Formula & Case & Method & Remark & Result \\
\hline
reaction CH* → C* + H* on Mo/N-terminated β-Mo2N(001) & - & harmonic transition-state theory on rev-vdW-DF2 & this method missed its lab check on barriers & log10 of the forward rate constant in s⁻¹ (200 °C) 8.4; log10 of the forward rate constant in s⁻¹ (300 °C) 9.2; log10 of the forward rate constant in s⁻¹ (400 °C) 9.8; log10 of the backward rate constant in s⁻¹ (300 °C, per site at unit coverages) 6.0 \\
TaNCl3_ad → TaCl3_ad + N_ad on TaN(10-11) (ε phase, N termination) & - & harmonic transition-state theory on optB88-vdW//rev-vdW-DF2 & the same calculation in rev-vdW-DF2 missed its lab check on barriers; the saddle is mainly another motion than the bond's breaking & log10 of the forward rate constant in s⁻¹ (200 °C) -5.9; log10 of the forward rate constant in s⁻¹ (300 °C) -2.7; log10 of the forward rate constant in s⁻¹ (400 °C) -0.5; log10 of the backward rate constant in s⁻¹ (300 °C, per site at unit coverages) 4.7 \\
acac* + N2H4* → Hacac* + NH2NH* on Mo(110) & Hacac: acetylacetone (enol), acac: acetylacetonate & harmonic transition-state theory on rev-vdW-DF2 & this method missed its lab check on barriers; a lower minimum lies just before the saddle & log10 of the forward rate constant in s⁻¹ (200 °C, per site at unit coverages) 4.4; log10 of the forward rate constant in s⁻¹ (300 °C, per site at unit coverages) 5.8; log10 of the forward rate constant in s⁻¹ (400 °C, per site at unit coverages) 6.8 \\
the reaction CH3CH2CH2* → CH3CH2CH* + H* on Si-terminated PtSi(011) (axes b < a < c) & - & harmonic transition-state theory on RPBE//rev-vdW-DF2 & the barrier may be too low, as DFT didn't follow the whole path & log10 of the forward rate constant in s⁻¹ (200 °C) -7.3; log10 of the forward rate constant in s⁻¹ (300 °C) -3.9; log10 of the forward rate constant in s⁻¹ (400 °C) -1.4; log10 of the backward rate constant in s⁻¹ (300 °C, per site at unit coverages) 4.1 \\
the reaction CHNH2* → CNH2* + H* on Si-terminated IrSi(011) (axes b < a < c) & - & harmonic transition-state theory on optB88-vdW//rev-vdW-DF2 & the same calculation in rev-vdW-DF2 missed its lab check on barriers & log10 of the forward rate constant in s⁻¹ (200 °C) 2.8; log10 of the forward rate constant in s⁻¹ (300 °C) 4.8; log10 of the forward rate constant in s⁻¹ (400 °C) 6.2; log10 of the backward rate constant in s⁻¹ (300 °C, per site at unit coverages) 4.5 \\
reaction RuCl2(CO)3* + Si* → RuCl(CO)3* + SiCl* on Ru/Si-terminated CsCl-type RuSi(110) & - & harmonic transition-state theory on r²SCAN+rVV10//rev-vdW-DF2 & the same calculation in rev-vdW-DF2 missed its lab check on barriers & log10 of the forward rate constant in s⁻¹ (200 °C, per site at unit coverages) 7.8; log10 of the forward rate constant in s⁻¹ (300 °C, per site at unit coverages) 8.7; log10 of the forward rate constant in s⁻¹ (400 °C, per site at unit coverages) 9.3; log10 of the backward rate constant in s⁻¹ (300 °C, per site at unit coverages) -0.2 \\
the reaction hfac* + NH3* → Hhfac* + NH2* on Rh(211) & Hhfac: hexafluoroacetylacetone (enol), hfac: hexafluoroacetylacetonate & harmonic transition-state theory on RPBE//rev-vdW-DF2 & a lower minimum lies just before the saddle & log10 of the forward rate constant in s⁻¹ (200 °C, per site at unit coverages) 1.8; log10 of the forward rate constant in s⁻¹ (300 °C, per site at unit coverages) 3.5; log10 of the forward rate constant in s⁻¹ (400 °C, per site at unit coverages) 4.7 \\
the reaction cyclo[C(CHC)CCCHCH]* → cyclo[CCCCHCH]* + CHC* on Al-terminated RuAl(100) & - & harmonic transition-state theory on RPBE//rev-vdW-DF2 & - & log10 of the forward rate constant in s⁻¹ (200 °C) -4.5; log10 of the forward rate constant in s⁻¹ (300 °C) -1.5; log10 of the forward rate constant in s⁻¹ (400 °C) 0.7; log10 of the backward rate constant in s⁻¹ (300 °C, per site at unit coverages) 6.2 \\
reaction Co(tmeda)(CH3)Cl* → Co(tmeda)Cl* + CH3* on Al/Co-terminated CoAl(110) & tmeda: tetramethylethylenediamine & harmonic transition-state theory on rev-vdW-DF2 & this method missed its lab check on barriers & log10 of the forward rate constant in s⁻¹ (200 °C) 12.7; log10 of the forward rate constant in s⁻¹ (300 °C) 12.8; log10 of the forward rate constant in s⁻¹ (400 °C) 12.8; log10 of the backward rate constant in s⁻¹ (300 °C, per site at unit coverages) 5.4 \\
HfCl4* + H* → HfCl3* + HCl* on the Si-terminated HfSi(210) surface (b < c < a) & - & harmonic transition-state theory on rev-vdW-DF2 & this method missed its lab check on barriers; a reactant or product has no intact minimum & log10 of the forward rate constant in s⁻¹ (200 °C, per site at unit coverages) -8.0; log10 of the forward rate constant in s⁻¹ (300 °C, per site at unit coverages) -4.1; log10 of the forward rate constant in s⁻¹ (400 °C, per site at unit coverages) -1.4 \\
Ti(CH3CH(CH3)OH)(NH)* → Ti(NH)* + CH3CH(CH3)OH* on the N/Ti-terminated TiN(100) surface & - & harmonic transition-state theory on rev-vdW-DF2 & this method missed its lab check on barriers & log10 of the forward rate constant in s⁻¹ (200 °C) 3.4; log10 of the forward rate constant in s⁻¹ (300 °C) 5.2; log10 of the forward rate constant in s⁻¹ (400 °C) 6.4; log10 of the backward rate constant in s⁻¹ (300 °C, per site at unit coverages) 10.8 \\
CH3C(CH2)CH3* dissociation to CH3C(CH2)CH2* + H* at the (10-11) surface of ruthenium & - & harmonic transition-state theory on rev-vdW-DF2 & this method missed its lab check on barriers & log10 of the forward rate constant in s⁻¹ (200 °C) 11.6; log10 of the forward rate constant in s⁻¹ (300 °C) 11.8; log10 of the forward rate constant in s⁻¹ (400 °C) 11.9; log10 of the backward rate constant in s⁻¹ (300 °C, per site at unit coverages) 5.2; log10 of the reaction probability per collision from the gas (300 °C) 0.0 \\
reaction Mo(CH3C(CH2)(CH3)N)((CH3)3CN)(N(CH3)2)2* → Mo((CH3)3CN)(N(CH3)2)2* + CH3C(CH2)(CH3)N* on Si-terminated tetragonal MoSi2(112) & - & harmonic transition-state theory on r²SCAN+rVV10//rev-vdW-DF2 & the same calculation in rev-vdW-DF2 missed its lab check on barriers; the barrier may be far too high, as the path may not begin at the reactant's lowest pose & log10 of the forward rate constant in s⁻¹ (200 °C) -4.0; log10 of the forward rate constant in s⁻¹ (300 °C) -1.2; log10 of the forward rate constant in s⁻¹ (400 °C) 0.8 \\
CH3CHCH3* dissociation to CH3CCH3* + H* at the (110) surface of tungsten & - & harmonic transition-state theory on r²SCAN+rVV10//rev-vdW-DF2 & the same calculation in rev-vdW-DF2 missed its lab check on barriers & log10 of the forward rate constant in s⁻¹ (200 °C) 11.0; log10 of the forward rate constant in s⁻¹ (300 °C) 11.3; log10 of the forward rate constant in s⁻¹ (400 °C) 11.6; log10 of the backward rate constant in s⁻¹ (300 °C, per site at unit coverages) 4.3 \\
dissociation of adsorbed HCN into CH* and N* on Si-terminated TaSi2(10-12) & - & harmonic transition-state theory on RPBE//rev-vdW-DF2 & - & log10 of the forward rate constant in s⁻¹ (200 °C) 4.5; log10 of the forward rate constant in s⁻¹ (300 °C) 6.0; log10 of the forward rate constant in s⁻¹ (400 °C) 7.1; log10 of the reaction probability per collision from the gas (300 °C) -1.1 \\
surface reaction COH_ads → OH_ads + C_ads at the Al-terminated (110) surface of Al3Ti & - & harmonic transition-state theory on RPBE//rev-vdW-DF2 & - & log10 of the forward rate constant in s⁻¹ (200 °C) 7.5; log10 of the forward rate constant in s⁻¹ (300 °C) 8.4; log10 of the forward rate constant in s⁻¹ (400 °C) 9.0 \\
SiF3CH3(ads) → CH3(ads) + SiF3(ads) on mixed-terminated (Ni/Si) NiSi(111) & - & harmonic transition-state theory on optB88-vdW//rev-vdW-DF2 & the same calculation in rev-vdW-DF2 missed its lab check on barriers & log10 of the forward rate constant in s⁻¹ (200 °C) -5.8; log10 of the forward rate constant in s⁻¹ (300 °C) -2.8; log10 of the forward rate constant in s⁻¹ (400 °C) -0.6; log10 of the backward rate constant in s⁻¹ (300 °C, per site at unit coverages) -10.5; log10 of the reaction probability per collision from the gas (300 °C) -15.0 \\
reaction HMe-amd* → Me-amd* + H* on Al/Ir-terminated IrAl(110) & HMe-amd: N,N'-dimethylacetamidine, Me-amd: N,N'-dimethylacetamidinate & harmonic transition-state theory on optB88-vdW//rev-vdW-DF2 & the same calculation in rev-vdW-DF2 missed its lab check on barriers & log10 of the forward rate constant in s⁻¹ (200 °C) 10.8; log10 of the forward rate constant in s⁻¹ (300 °C) 11.4; log10 of the forward rate constant in s⁻¹ (400 °C) 11.9; log10 of the backward rate constant in s⁻¹ (300 °C, per site at unit coverages) 5.2; log10 of the reaction probability per collision from the gas (300 °C) 0.0 \\
the reaction CH2CH* → C2H2* + H* on Ir(211) & - & harmonic transition-state theory on RPBE//rev-vdW-DF2 & - & log10 of the forward rate constant in s⁻¹ (200 °C) 5.1; log10 of the forward rate constant in s⁻¹ (300 °C) 6.4; log10 of the forward rate constant in s⁻¹ (400 °C) 7.4; log10 of the backward rate constant in s⁻¹ (300 °C, per site at unit coverages) 5.2 \\
cyclo[C(CH3)CH2CH2CH2CH]* + * → cyclo[C(CH3)CH2CH2CHCH]* + H* on Al3Sc(111) (Al/Sc-terminated) & - & harmonic transition-state theory on rev-vdW-DF2 & this method missed its lab check on barriers & log10 of the forward rate constant in s⁻¹ (200 °C) 6.7; log10 of the forward rate constant in s⁻¹ (300 °C) 7.6; log10 of the forward rate constant in s⁻¹ (400 °C) 8.2; log10 of the backward rate constant in s⁻¹ (300 °C, per site at unit coverages) 6.1; log10 of the reaction probability per collision from the gas (300 °C) -3.7 \\
the reaction CH2NH2* → CH2* + NH2* on Si-terminated C49-TiSi2(021) (axes a < c < b) & - & harmonic transition-state theory on r²SCAN+rVV10//rev-vdW-DF2 & the same calculation in rev-vdW-DF2 missed its lab check on barriers & log10 of the forward rate constant in s⁻¹ (200 °C) -3.1; log10 of the forward rate constant in s⁻¹ (300 °C) -0.2; log10 of the forward rate constant in s⁻¹ (400 °C) 1.8; log10 of the backward rate constant in s⁻¹ (300 °C, per site at unit coverages) -9.4 \\
dissociation of adsorbed (CH3)3CNH into (CH3)3CN* and H* on Si-terminated Mo5Si3(110) & - & harmonic transition-state theory on rev-vdW-DF2 & this method missed its lab check on barriers & log10 of the forward rate constant in s⁻¹ (200 °C) 2.0; log10 of the forward rate constant in s⁻¹ (300 °C) 4.0; log10 of the forward rate constant in s⁻¹ (400 °C) 5.4; log10 of the backward rate constant in s⁻¹ (300 °C, per site at unit coverages) 0.1 \\
reaction Al(N(CH3)2)Cl* → Al(N(CH3)2)* + Cl* on Al-terminated θ-CuAl2(001) & - & harmonic transition-state theory on RPBE//rev-vdW-DF2 & the surface itself rearranges & log10 of the forward rate constant in s⁻¹ (200 °C) 2.4; log10 of the forward rate constant in s⁻¹ (300 °C) 4.2; log10 of the forward rate constant in s⁻¹ (400 °C) 5.4; log10 of the backward rate constant in s⁻¹ (300 °C, per site at unit coverages) 7.9 \\
surface decomposition of (CH3)3CN* to CH3C(CH3)CH3* + N* on the Si termination of tetragonal-phase WSi2(112) & - & harmonic transition-state theory on r²SCAN+rVV10//rev-vdW-DF2 & the same calculation in rev-vdW-DF2 missed its lab check on barriers; the saddle is mainly another motion than the bond's breaking & log10 of the forward rate constant in s⁻¹ (200 °C) -0.4; log10 of the forward rate constant in s⁻¹ (300 °C) 2.3; log10 of the forward rate constant in s⁻¹ (400 °C) 4.1; log10 of the backward rate constant in s⁻¹ (300 °C, per site at unit coverages) -4.9 \\